Calculated properties

Crystal, Space group, System, Theory, Remark, Result, measured
Bi3GaSnZn, "Imm2, No. 44", sheared by +4.5% between the [001] and [100] axes, HSEsol, -, electronic density of states near the Fermi level (within about 0.2 eV) 0.084 states/eV per atom, -
Sc2ZnZr, "P4/mmm, No. 123", -, SevenNet-l3i5 (machine-learned potential), -, G_H 22.92 GPa; Hill Young's modulus E_H 61.38 GPa; C11 94.40 GPa; C12 42.41 GPa; C13 53.58 GPa; C33 83.12 GPa, -
Pd20AgAu3, I4/mmm, "+2.4% uniaxial strain along [110], other dimensions held", HSE06, -, theoretical band gap 0.00 eV, -
Al2GaIn5N2P6, "Cm, No. 8", "uniaxially strained by +2% along [001], zero transverse strain", r2SCAN, -, theoretical band gap 0.00 eV, -
Cr4MgMo, "F-43m, No. 216", -, PET-OMat-S (machine-learned potential), -, K_0 188 GPa, -
BaZnS2O8, P-3, -, HSE06, -, theoretical band gap 7.30 eV, -
C15 Ni2Pu, -, -, r2SCAN, -, magnetic moment 1.72 μB per atom, -
AuHgY4, "P4/mmm, No. 123", -, WC, doubtful: it includes the strain energy of another functional's geometry, enthalpy of formation -0.47 eV atom⁻¹, -
AgI3, "R-3m, No. 166", pressure: 4.5 GPa, r2SCAN, -, mean atomic volume 33.8 Å3/atom, -
Cu6InSn, P-6m2, +0.75% biaxial strain in the (0001) plane, optPBE-vdW, -, mean atomic volume 14.9 Å3/atom, -
Nb2Re2S5Te3, "P3m1, No. 156", "+2% equibiaxial strain in (0001), other strain components zero", LDA, -, theoretical band gap 0.00 eV, -
A15 PtV3, "Pm-3n, No. 223", -1% [111] uniaxial strain, MS1, -, electronic density of states near the Fermi level (within about 0.2 eV) 1.296 states/eV per atom, -
ilmenite-type O3SiZn, -, -, HSE06+BSE, -, binding energy E_bind of the lowest momentum-direct exciton 0.482 eV; index of refraction n at a wavelength of 589 nm accounting for electron-hole attraction 1.856, O3SiZn (amorphous): refractive index = 1.65 (at 589 nm)
Cu3Ni4Zn, "I4/mmm, No. 139", "(100) biaxial strain, ε = -0.8%", MACE-MPA-0 (machine-learned potential), -, mean atomic volume 11.5 Å3/atom, -
MgPd2Zr, "P4/mmm, No. 123", -, PET-MAD-S 1.6 (machine-learned potential), -, mean atomic volume 17.7 Å3/atom, -
NZn, "F-43m, No. 216", cell parameters taken from CoN, rMS-RPBEl, -, electronic density of states near the Fermi level (within about 0.2 eV) 0.598 states/eV per atom; average Fermi velocity 5.557 10⁵ m/s, -